{"compound": "GaZn5Mn2", "space_group": "Pbam, No. 55", "system": "In_Ga center, 1 of 4 replaced", "method": "PBEsol+DMFT", "largest lasting moment of a d shell in the paramagnet [μB]": 2.346, "largest instantaneous moment of a d shell [μB]": 2.788}